Computed values

Q: What does r2SCAN meta-GGA give for Mn2Al5 (P63/mmc)?
A: The root-mean-square Fermi velocity is 2.80 10⁵ m/s, the plasma frequency along a is 1.92 eV, the plasma frequency along b is 1.92 eV and the plasma frequency along c is 2.05 eV.

Q: What does r2SCAN meta-GGA give for Nb5W4 (P-3m1)?
A: The calculated band gap is 0.0 eV.

Task: estimate the r2SCAN meta-GGA result for the (20-1) surface of AgHg2InS4 (Cm).
Answer: surface energy 0.2 J/m²

Task: estimate the HSE06, with the vacuum from r2SCAN+rVV10 result for a (10-12) slab of RbCd(NO3)Cl2 (P63/mmc).
Answer: ionisation energy by HSE06 8.46 eV and electron affinity by HSE06 at the most stable face 3.42 eV

Task: estimate the G0W0 from r2SCAN result for Mg4TeSe2S (P-4m2).
Answer: calculated band gap by G0W0 3.73 eV

Task: estimate the r2SCAN meta-GGA result for the (114) surface of Sm5TlGa2 (I4/mcm).
Answer: surface energy 1.0 J/m²

Q: What does HSE06 hybrid DFT give for langasite-type Sr3Fe3SbSi2O14?
A: The calculated least direct gap is 4.39 eV, the density is 4.45 g/cm³ and the energy above competing phases is -13 meV/atom.

Task: estimate the r2SCAN+rVV10 result for a (10-12) slab of NiAs-type NbS (P63/mmc).
Answer: surface energy 1.1 J/m²

Task: estimate the r2SCAN meta-GGA result for a (111) slab of Hf6Zr3O (Cmc21).
Answer: surface energy 2.0 J/m²

Task: estimate the HSEsol result for Hg27TeS26 (F-43m).
Answer: energy of formation -0.3 eV per atom

Task: estimate the r2SCAN meta-GGA result for the (100) surface of Li4Ge5O12 (P-1).
Answer: surface energy 1.2 J/m²

Q: What does r2SCAN meta-GGA give for a B interstitial defect in HfTaN2 (Pbcm) (remark: with one N atom pushed out of its site)?
A: The binding energy of one added B atom is -3.07 eV and the volume that one added B atom takes up is 12.3 Å³.

Task: estimate the r2SCAN+rVV10 result for a (031) slab of Ca2LaIr (Pnma).
Answer: surface energy 0.7 J/m²

Task: estimate the G0W0 from r2SCAN result for Sn4TeS3 (Pmn21).
Answer: calculated band gap by G0W0 0.84 eV

Q: What does RPBE give for LaIr4In6 (P-6m2) (slab: large) (remark: +0.01 eV and −0.24 eV on other faces)?
A: The adsorption energy of O by RPBE is -1.41 eV.

Task: estimate the r2SCAN meta-GGA result for alpha-Ca3N2.
Answer: bulk modulus 73 GPa

Q: What does r2SCAN+U give for Sr2Ti6O13 (C2/m)?
A: The density is 4.28 g/cm³ and the energy above competing phases is 16 meV/atom.

Q: What does r2SCAN meta-GGA give for Ta3In (P4/mmm)?
A: The density is 14.60 g/cm³, the energy above competing phases is 6 meV/atom, the cohesive energy is 6.57 eV/atom and the states at Fermi level is 0.49 per eV per atom.

Q: What does HSE06 hybrid DFT give for La2CdO4 (C2/m)?
A: The energy of formation is -2.8 eV per atom.

Task: estimate the r2SCAN+rVV10 result for Ag16Hg8CrSn7Se8S24 (Cm).
Answer: density 5.90 g/cm³, energy above competing phases 51 meV/atom and cohesive energy 3.10 eV/atom

Q: What does r2SCAN meta-GGA give for Ti6Ga2P (P-62m)?
A: The energy of formation is -0.7 eV per atom.

Q: What does r2SCAN meta-GGA give for CaRh2Sn (Fm-3m)?
A: The density is 8.67 g/cm³, the energy above competing phases is 30 meV/atom, the cohesive energy is 4.63 eV/atom and the states at Fermi level is 0.30 per eV per atom.

Task: estimate the r2SCAN meta-GGA result for ZrTi2N (Cmmm).
Answer: volume 15 Å³ per atom

Task: estimate the the study of adsorption in HSE06 (starting from r2SCAN's structures) result for a (101) slab of CuIn5Te8 (C2).
Answer: adsorption energy of CO by HSE06 -0.51 eV